Calculated properties

Compound; Space group; Functional; Result; experimental value
monoclinic MnInF5 (manganese indium fluoride); C2/c, no. 15; r2SCAN+U and HSE06; "high-frequency dielectric constant ε∞ 2.18; refractive index 1.47; double refraction 0.028; sub-gap reflectivity R 0.037; electronic dipole polarizability 6.96 Å³ per formula unit; highest longitudinal-optic (LO) polar mode frequency 636 cm^-1"; -
orthorhombic Ag2S (silver sulfide); Cmcm, no. 63; HSE; "high-frequency dielectric constant ε∞ 7.37; refractive index 2.72; double refraction 0.236; sub-gap reflectivity R 0.213; electronic dipole polarizability 9.92 Å³ per formula unit"; Ag2S (P21/c): refractive index 3.55 (at 589 nm)